Sr2BiTaO6 (R-3), (0001) in-plane biaxial strain of +1%
functional: DFT-PBEsol
static εr: 115.6

Zr2N2ClBr (Pmm2), (001) in-plane biaxial strain of +1.6%
functional: PBE+D3(BJ)
strain energy per atom: 6.254 meV per atom
average in-plane stress (tensile positive): 3.098 GPa

HfO2 (C2/m), +1.6% biaxial strain in the (100) plane, other dimensions held
functional: GLLB-SC
computed smallest direct gap: 8.211 eV
lab value: unstrained HfO2 (phase not stated): smallest direct gap 5.9 eV

InGa2AlSb4 (Pm)
functional: DFT (LDA)
computed smallest direct gap: 0.296 eV

Ni6GaAl (P4/mmm), 4.5 GPa
functional: AM05
magnetic moment: 0.14 Bohr magnetons per atom

Mg4CuO5 (I4/mmm)
functional: DFT-PBEsol
atomic volume: 9.3 Å^3/atom

Zn2SSe (R3m)
functional: PET-OMAD-S+D3(BJ) (machine-learned potential)
atomic volume: 20.1 Å^3/atom

Pb2BiTaO6 (Fm-3m)
functional: DFT-PBE
atomic volume: 15.8 Å^3/atom

Hf2Zr3O10 (I4/mmm), (001) in-plane biaxial strain of +2.25%
functional: DFT-r2SCAN
hole eff. mass (directional harmonic avg.): 0.711 m0

SnSi3Ge4 (P-43m)
functional: MACE-MPA-0 (machine-learned potential)
remark: without LO-TO splitting
highest optical phonon frequency at Γ: 300 1/cm

SiGe (I-4m2), (001) in-plane biaxial strain of -2.4%
functional: PET-OMAD-S (machine-learned potential)
frequency of the lowest Γ-point optical mode (negative values denote imaginary frequencies): 77.62 1/cm

SnSiN2O (Cc)
functional: GW (G0W0@PBE)
computed smallest direct gap: 3.898 eV

Ruddlesden–Popper Na2La2Ti3O10, 8 GPa
functional: DFT-HSE06
computed band gap Eg: 3.56 eV
lab value: Na2La2Ti3O10 (I4/mmm) at ambient pressure: band gap 3.5 eV (powder)

Zn8S5Se3 (P3m1)
functional: PET-OMat-S (machine-learned potential)
atomic volume: 21.5 Å^3/atom

HgGeS2 (P-6m2)
functional: rev-vdW-DF2
remark: doubtful: the cell's symmetry or starting geometry may have kept it from a lower structure
ρ: 5.101 g cm⁻³
average nearest-neighbor distance: 2.477 angstrom
a: 4.213 angstrom
c-axis length: 14.29 angstrom
⟨dNN⟩ (Ge site, 3-fold coordination): 2.485 angstrom

HfVSi4 (Amm2), shear strain of +6.75% between the [100] and [010] directions
functional: DFT-PBE
computed band gap Eg: 0.00 eV